We ran r2SCAN-L on PtBaF$_{4}$ in I4/mcm (element: F) and found that its mean shielding of ¹⁹F is 533 ppm and its spread of ¹⁹F's shielding between its sites is 0 ppm.
When MoBaF$_{8}$ in P422 (element: F) is calculated with r2SCAN-L, the mean shielding of ¹⁹F is -126 ppm and the spread of ¹⁹F's shielding between its sites is 0 ppm.